Calculated properties

two-atom system of uncharged O and Ag in free space, zero of energy at infinitely separated atoms, lowest electronic state obtained | scalar-relativistic r²SCAN (remark: not checked against measurements) | interatomic potential at 1.8 Å: -1.964 eV
two-atom system of uncharged As and Tl in free space, zero of energy at infinitely separated atoms, lowest electronic state obtained | scalar-relativistic ωB97M-V (remark: not checked against measurements; lacks spin-orbit coupling, which matters here) | interatomic potential at 1.8 Å: 5.211 eV | interatomic potential at 2 Å: 1.411 eV | interatomic potential at 2.2 Å: -0.461 eV | interatomic potential at 2.4 Å: -1.191 eV
an isolated pair of neutral Mn and Kr atoms, lowest electronic state found, relative to the separate atoms | scalar-relativistic ωB97M-V (remark: not checked against measurements) | interatomic potential at 2 Å: 3.155 eV | interatomic potential at 2.2 Å: 1.820 eV | interatomic potential at 2.4 Å: 1.118 eV | interatomic potential at 2.6 Å: 0.702 eV | interatomic potential at 2.8 Å: 0.434 eV | interatomic potential at 3 Å: 0.257 eV
an isolated pair of neutral Rh and Re atoms, lowest electronic state found, relative to the separate atoms | scalar-relativistic Hartree-Fock (remark: not checked against measurements) | interatomic potential at 0.4 Å: 7632.7 eV | interatomic potential at 0.45 Å: 5286.9 eV | interatomic potential at 0.5 Å: 3732.5 eV | interatomic potential at 0.6 Å: 2008.0 eV | interatomic potential at 0.7 Å: 1149.6 eV | interatomic potential at 0.8 Å: 669.9 eV
an isolated pair of neutral Li atoms, lowest electronic state found, relative to the separate atoms | scalar-relativistic PBE0 (remark: not checked against measurements) | interatomic potential at 1.2 Å: 3.959 eV | interatomic potential at 1.3 Å: 3.154 eV | interatomic potential at 1.4 Å: 2.436 eV | interatomic potential at 1.5 Å: 1.814 eV | interatomic potential at 1.6 Å: 1.275 eV | interatomic potential at 1.8 Å: 0.421 eV
an isolated pair of neutral Li and N atoms, lowest electronic state found, relative to the separate atoms | scalar-relativistic MP2 (remark: not checked against measurements) | interatomic potential at 0.6 Å: 35.72 eV | interatomic potential at 0.7 Å: 22.96 eV | interatomic potential at 0.8 Å: 15.51 eV | interatomic potential at 0.9 Å: 10.54 eV | interatomic potential at 1 Å: 7.053 eV | interatomic potential at 1.1 Å: 4.658 eV
two-atom system of uncharged Ni and Xe in free space, zero of energy at infinitely separated atoms, lowest electronic state obtained | scalar-relativistic r²SCAN (remark: not checked against measurements) | interatomic potential at 0.3 Å: 9212.6 eV | interatomic potential at 0.35 Å: 6191.0 eV | interatomic potential at 0.4 Å: 4348.5 eV | interatomic potential at 0.45 Å: 3090.7 eV | interatomic potential at 0.5 Å: 2202.4 eV | interatomic potential at 0.6 Å: 1196.2 eV
an isolated pair of neutral C and I atoms, lowest electronic state found, relative to the separate atoms | scalar-relativistic CCSD(T) (remark: not checked against measurements) | interatomic potential at 1.8 Å: -2.242 eV | interatomic potential at 2 Å: -2.821 eV
two-atom system of uncharged Mo and Ru in free space, zero of energy at infinitely separated atoms, lowest electronic state obtained | scalar-relativistic MP2 (remark: not checked against measurements; less sure, as one determinant describes the pair poorly; far from CCSD(T), as second order isn't enough) | interatomic potential at 1.4 Å: 15.43 eV | interatomic potential at 1.5 Å: 5.094 eV | interatomic potential at 1.6 Å: -0.761 eV | interatomic potential at 1.8 Å: -5.950 eV
two-atom system of uncharged Sr and Cd in free space, zero of energy at infinitely separated atoms, lowest electronic state obtained | scalar-relativistic ωB97M-V (remark: not checked against measurements) | interatomic potential at 1.3 Å: 63.63 eV | interatomic potential at 1.4 Å: 44.22 eV | interatomic potential at 1.5 Å: 31.24 eV | interatomic potential at 1.6 Å: 22.46 eV | interatomic potential at 1.8 Å: 12.30 eV | interatomic potential at 2 Å: 7.149 eV
two-atom system of uncharged Cs and W in free space, zero of energy at infinitely separated atoms, lowest electronic state obtained | scalar-relativistic PBE0 (remark: not checked against measurements; lacks spin-orbit coupling, which matters here) | interatomic potential at 2 Å: 5.526 eV | interatomic potential at 2.2 Å: 2.163 eV | interatomic potential at 2.4 Å: 0.607 eV | interatomic potential at 2.6 Å: -0.214 eV | interatomic potential at 2.8 Å: -0.687 eV
two-atom system of uncharged Mn and Ba in free space, zero of energy at infinitely separated atoms, lowest electronic state obtained | scalar-relativistic CCSD(T) (remark: not checked against measurements) | interatomic potential at 1.6 Å: 12.30 eV | interatomic potential at 1.8 Å: 5.730 eV | interatomic potential at 2.4 Å: 1.585 eV | interatomic potential at 2.6 Å: 1.331 eV